Simulation summary

According to r2SCAN+U, Ni₂V₂O₇ (space group C2/m) has an E_form of -1.94 eV/atom. At the r2SCAN level, CaAlGe₂ (space group P3̄m1) shows a modulus of rigidity of 41 GPa and a Young's modulus (Y) of 100 GPa. At the r2SCAN+U level, Ga₂V₃O₈ (space group C2/c) shows a mean atomic volume of 10.8 Å3/atom. According to PBE0, Ho2Ti2O7 (space group Fd-3m) has a mean atomic volume of 11.5 Å3/atom. According to r2SCAN, MgSb₄Te₇ (space group P3̄m1) has a modulus of rigidity of 15 GPa and a Young's modulus (Y) of 37 GPa. At the r2SCAN level, Li₄As₂O₇ (space group P1̄) shows an energy of the self-trapped hole level above the valence band maximum of 2.75 eV and a self-trapped hole (STH) binding energy of 1.022 eV. At the r2SCAN+rVV10 level, the (100) surface of rock-salt LaP (space group Fm-3m) shows a work function Φ of 3.84 eV. According to spin-polarised G0W0@r2SCAN (with r2SCAN+U's spin-orbit coupling added), CrF₃ (space group R3̄c) (start: r²SCAN) has a r2SCAN+G0W0 band gap with SOC of 5.92 eV, an exchange splitting of the conduction band edge from G0W0 on top of r2SCAN including spin-orbit coupling of 0.00 eV and a position of the lowest empty d state relative to the CBM from r²SCAN-based G₀W₀ with spin-orbit coupling of 0.00 eV.